Simulation summary

boron nitride in P-6m2, no. 187 / rev-vdW-DF2 / energy difference E(Fmm2) − E(this phase) 0.002 eV atom⁻¹ / energy difference E(P63/mmc) − E(this phase) 0.002 eV atom⁻¹